First-principles data

1. Hg2PO3F (Ibam, no. 72): hybrid DFT (HSE06) calculated band gap 2.74 eV
2. TiSn2O6 (P42/mnm): DD-RSH-CAM with spin-orbit coupling calculated band gap 4.89 eV
3. InAsSe (C2/m, no. 12): hybrid DFT (HSE06) calculated band gap 0.74 eV
4. Al2CO (Pna21): r²SCAN+rVV10 calculated band gap 3.33 eV